{"formula": "Sr2Ni2In5Sn", "sg": "C2, no. 5", "xc": "DFT (PBEsol)", "average volume per atom [Å3/atom]": 23.7}